Calculated properties

1. MgBe₂Sc₂Ti₂O₁₀ (P2₁/c, monoclinic), temperature: 300: DFT (r2SCAN) lattice thermal conductivity along c at 300 K by the Boltzmann equation in r2SCAN 7.55 W/(m K)
2. BeTe (F4̄3m, cubic): DFT (r2SCAN) net moment 0.0 μB per atom
3. Cs₂Tl₂PdSn₂Te₉ (P4₂/mcm, tetragonal): hybrid DFT (HSE06) calculated band gap 1.2 eV
4. Li₂Ca₆Sc₄O₁₁ (Pmmm, orthorhombic): DFT (r2SCAN) width of the hyperbolic range of photon energy 0.00 eV, chroma C* 7, lightness L* 45, redness a* 0.00, yellowness b* 7, least plasma energy over polarisations 0.62 eV
5. Ni₂Ga₃Ge (Pnma, orthorhombic): DFT (r2SCAN) width of the hyperbolic range of photon energy 0.00 eV, chroma C* 12, lightness L* 73, redness a* 6, yellowness b* -10, least plasma energy over polarisations 6.60 eV
6. NaBaNb₂O₆ (Fm3̄m, cubic): Meep, on r²SCAN wire grid's extinction ratio at 248 nm 23.2 dB, wire grid's transmittance at 248 nm 50 %
7. fergusonite YNbO₄ (C2/c, monoclinic): HSEsol energy of formation -3.4 eV per atom
8. BeH₂ (P4₂/mnm, tetragonal), temperature: 300, bands: hse06, carriers: electrons, doping: 19: r²SCAN's bands fitted to HSE06's (with spin-orbit coupling) band gap of the bands used, in HSE06 with spin-orbit coupling 4.42 eV